Calculated properties

formula; system; functional; remark; QCC C_Q for Zn-67 [MHz]
a-GaZnO (Ga:Zn = 1:2); "Zn atom (bonded to 4 O; 2.37 Å from the defect) at interstitial H (charge -1; as a hydroxyl; nearest metals Zn at 2.3 Å, Zn at 2.4 Å, Zn at 2.6 Å, Zn at 2.7 Å and Ga at 3.0 Å)"; HSE06 on r²SCAN geometries; "such values missed their lab check; a learned potential made the glass; metals trap two of the electrons, and in HSE06 such forms are almost never as stable as charge +1; includes a lasting rearrangement of the glass"; 16.5
amorphous In-Ga-Zn oxide (In:Ga:Zn = 2:1:3); "Zn atom (bonded to 4 O; 3.79 Å from the defect) at an O vacancy (charge 0; the missing O was bonded to 1 In, 1 Ga and 2 Zn; nearest metals Zn at 1.6 Å, Zn at 1.6 Å, In at 2.0 Å, Ga at 2.3 Å and Zn at 3.3 Å)"; LAK on r²SCAN geometries; "such values missed their lab check; a learned potential made the glass"; 19.5
a-GaZnO (Ga:Zn = 1:5); "Zn atom (bonded to 4 O; 3.55 Å from the defect) at an O vacancy holding one H (charge +1; as H on metal; the missing O was bonded to 4 Zn; nearest metals Zn at 1.6 Å, Zn at 2.0 Å, Zn at 2.1 Å, Zn at 2.9 Å and Zn at 3.5 Å)"; LAK on r²SCAN geometries; "such values missed their lab check; a learned potential made the glass"; -11.0
a-InZnO (In:Zn = 1:2); Zn atom (bonded to 4 O at 1.87 to 2.09 Å), defect-free, quenched sample 5; r²SCAN with semicore states; "such values missed their lab check; a learned potential made the glass"; -24.0